DFT results

compound & space group & case & functional & remark & result & experiment \\
\hline
GaAgV & P4/nmm & W substitutional on vanadium, substitution level 1/8 & HSE & - & density of states N(E) averaged over approximately EF ± 0.4 eV 0.326 states/eV per atom & - \\
wolframite InTaO4 & P2/c & Mo substituting for Ta, 1 in 4 & HSE & - & calculated largest gap near EF 2.384 eV; calculated energy gap between occupied and unoccupied states 1.732 eV; net spin magnetisation per cell 1 μB & - \\
NiPd2Co4(11-20) surface & R3m & 3.9 Å thick layer & GGA-PBEsol & - & calculated energy band gap 0.0 eV & - \\
Ta3Nb5As3P5 & Cm & - & N12 & - & density of states N(E) averaged over approximately EF ± 0.4 eV 0.237 states/eV per atom & - \\
Nb3Mo3SnGe & R3 & neutral N interstitial, 32-atom cell & r2SCAN+SOC & - & density of states N(E) averaged over approximately EF ± 0.4 eV 0.429 states/eV per atom & - \\
Sc2Ge2Se5 & Cm & - & GGA-PBEsol & - & GH 34.79 GPa; E_VRH 85.94 GPa; νH 0.235; polycrystalline P-wave velocity 4.442 km s⁻¹; shear sound speed (polycrystalline) 2.614 km s⁻¹ & - \\
AlTa2C MAX phase & - & Zr substitutional on Ta, x_Zr = 25% & HSE & - & density of states N(E) averaged over approximately EF ± 0.4 eV 0.275 states/eV per atom & - \\
PbMgF6 & R-3 & Sn substitutional on Pb, substitution level 1/4 & r²SCAN & - & substitution energy -3.3 eV & - \\
Pt2TiS2Se4 & P-3m1 & I substitutional on Se (site 1 of 2), substitution level 1/16 & PET-MAD-S 1.6 (machine-learned potential) & doubtful: it includes the strain energy of another functional's geometry & substitution energy 0.7 eV & - \\
Ni2RuW & I-4m2 & - & vdW-DF2 & - & density of states N(E) averaged over approximately EF ± 0.4 eV 0.953 states/eV per atom & - \\
Pt4Ni2Fe & Immm & - & MS-PBEl & - & density of states N(E) averaged over approximately EF ± 0.4 eV 0.879 states/eV per atom; spin polarisation near the Fermi level -39.87 %; maximum site-projected spin moment 3.205 μB & - \\
YHfIr2 & P4/mmm & (110) surface, 9.1 Å film & GGA-PBEsol & - & density of states N(E) averaged over approximately EF ± 0.2 eV 0.608 states/eV per atom & - \\
Sn2Tl3AlLa3 & Cm & - & SevenNet-0 (machine-learned potential) & - & Debye temperature from elastic constants 122.7 K & - \\
SrIrPdGa2 & P4/nmm & - & PET-OMat-S (machine-learned potential) & - & lowest zone-center optical phonon frequency (negative if imaginary) 45.98 cm-1 & - \\
MnPd2Ga & - & (100) film, about 8 Å thick ({110} on the underlying tetragonal axes) & HSE & - & E_vac − EF 4.3 eV & - \\
germania & I-42d & - & GLLB-SC & - & calculated largest gap near EF 6.961 eV; calculated energy gap between occupied and unoccupied states 6.961 eV & GeO2 (rutile, P42/mnm): optical gap = 5.35 eV (direct-allowed transition) \\